Computed values

According to r²SCAN, an O atom (bonded to 4 In; 2.76 Å from the defect) at interstitial H (charge +1; as a hydroxyl; nearest metals Zn at 2.3 Å, Zn at 2.3 Å, In at 2.5 Å, In at 2.6 Å and In at 2.7 Å) in In-Zn-O in the amorphous phase (In:Zn at. ratio 5:1) (remark: such values missed their lab check; a learned potential made the glass; the sign means little, as η is near 1) has a quadrupole coupling C_Q of ¹⁷O of -2.56 MHz and a field-gradient asymmetry η of 0.93.

At the PBEsol + non-self-consistent spin-orbit coupling on rescaled r²SCAN geometries level, a free-standing 0.71 nm thick (111) film of Au (space group Fm-3m) (3 atomic layers, with 6.8 N atoms/nm² adsorbed in an ordered layer on the top face) shows a density of states at the Fermi level (per atom of the conductor) of 0.405 states/(eV atom).

At the rev-vdW-DF2//r²SCAN+rVV10 level, PH$_{3}$ on β-Si$_{3}$N$_{4}$(0001) terminated by 6.0 Si-H plus 6.0 NH per nm² (molecular adsorption, coverage 0.67 nm⁻²) (remark: not checked against measurements) shows an adsorption energy (negative if bound) of -0.27 eV.

At the HSE level, Be on Si's site in diamond cubic Si (space group Fd-3m) (charge -1, spin 1/2, about Cs symmetry, nucleus: Si with 4 Si at 2.36 to 2.37 Å, 5.8 Å from the atom with the most spin) (remark: probably depends on the cell's size; the isotropic part lacks core polarization) shows an isotropic ²⁹Si hyperfine coupling a of -9.11 MHz and an axial ²⁹Si hyperfine coupling b (A∥ = a + 2b) of -4.35 MHz.

At the HSE level, a pair made of a silicon-on-hafnium antisite defect and a substitutional boron impurity at the silicon site in hafnon (HfSiO$_{4}$) (lowest-energy structure taken separately for each charge) (remark: the pair may not be bound; not checked against measurements) shows a relaxation volume (charge -3, Fermi level at the valence band top) of 6.2 Å³, a relaxation volume (charge -3, Fermi level at the conduction band bottom) of -5.7 Å³, a slope of the formation energy with tensile biaxial strain in the (001) plane (charge -3, Fermi level at the valence band top) of -129 meV/%, a slope of the formation energy with tensile strain under uniaxial stress along [100] (charge -3, Fermi level at the valence band top, minimum over orientations) of -63 meV/% and a slope of the formation energy with tensile strain under uniaxial stress along [100] (charge -3, Fermi level at the valence band top, maximum over orientations) of -60 meV/%.

According to r²SCAN on HSE06 geometries, Cl on C's site next to interstitial N in 4H-SiC (space group P63mc) (4H polytype, charge -1, spin 1/2, on the hexagonal site of C, about Cs symmetry, nucleus: N with 3 Si at 1.77 to 1.85 Å, part of the defect, 4.09 Å from the atom with the most spin) (remark: in a test radical the isotropic part was over 25% off the all-electron value) has an isotropic ¹⁴N hyperfine coupling a of 1.24 MHz and an axial ¹⁴N hyperfine coupling b (A∥ = a + 2b) of 0.28 MHz.

At the r²SCAN-D4/SMD//B3LYP-D4 with no outer waters level, the aqueous conversion of [Fe(C3H3O4)(H2O)5]⁺ (octahedral, quintet, ligand bound by 1 carboxyl O, protonated at carboxyl O) to [Fe(C3H3O4)(H2O)4]⁺ (octahedral, quintet, ligand bound by 2 carboxyl O, protonated at carboxyl O) (balanced by liquid water; ligand, in any protonation state: malonate) (remark: not checked against measurements) shows a standard Gibbs energy change at 25 °C of -3.5 kJ/mol.

According to r²SCAN on HSE06 geometries, a pair made of a substitutional zirconium impurity at the aluminum site and a substitutional chlorine impurity at the oxygen site in sapphire (Al$_{2}$O$_{3}$) (charge +1, spin 1/2, about C1 symmetry, nucleus: Al with 5 O at 1.77 to 2.03 Å and 1 Cl at 2.13 Å, 4.09 Å from the atom with the most spin) has a net spin on the atom (in its Voronoi cell) of 0.012 electrons.

According to optB88-vdW//rev-vdW-DF2, Al(C$_{2}$H$_{5}$)$_{3}$ adsorbed on Al-terminated θ-CuAl$_{2}$(001) precovered with 2.2 hfac per nm² (1.83 nm² cell, hfac: hexafluoroacetylacetonate) (remark: the same calculation in rev-vdW-DF2 missed its lab check on clean surfaces; the layer rearranges into a lower form than its reference; the search may have missed a lower arrangement of the layer; the clean surface's cell may differ in width; it binds differently on the clean surface) has a change in adsorption energy from the clean surface (positive if weaker) of 0.31 eV.

At the r²SCAN with HSE06 band edges level, the chlorine interstitial in zinc-blende ZnS (space group F-43m) (at the chemical-potential limit giving the lowest formation energy, Δμ(Cl) = -1.2 eV (elemental reference)) (remark: a lower state may be missing; not checked against measurements) shows a formation energy with Fermi level at valence band top (charge +1) of 2.09 eV, a formation energy with Fermi level at valence band top (charge 0) of 3.99 eV, a formation energy with Fermi level at valence band top (charge -1) of 5.68 eV and a formation energy with Fermi level in mid gap of 3.77 eV.

According to transition-state theory on PBEsol with r²SCAN+rVV10's prefactor, a single W adatom at a B step (with a triangular microfacet) of Ir(111) (remark: the same calculation in r2SCAN+rVV10 missed its lab check on barriers; the adatom is metastable, as it's lower once it enters or rearranges the surface; the prefactor is assumed, and may be tenfold off) has a rate per path of hopping along the step's foot (25 °C) of 3.4e-06 s⁻¹, a rate per path of hopping along the step's foot (100 °C) of 0.014 s⁻¹, a rate per path of hopping along the step's foot (250 °C) of 180 s⁻¹ and a rate per path of hopping along the step's foot (400 °C) of 34000 s⁻¹.

According to LAK on r²SCAN geometries, a Ga atom (bonded to 4 O; to 5 O without the defect; 2.52 Å from the defect) at interstitial H (charge -1; as a hydroxyl; nearest metals Ga at 2.5 Å, Ga at 2.5 Å, Ga at 2.5 Å, Ga at 2.6 Å and In at 2.8 Å) in In-Ga-O in the amorphous phase (In:Ga at. ratio 1:2) (remark: such values missed their lab check; a learned potential made the glass; metals trap two of the electrons, and in HSE06 such forms are almost never as stable as charge +1; includes a lasting rearrangement of the glass) has a quadrupole coupling C_Q of ⁷¹Ga of -15.0 MHz.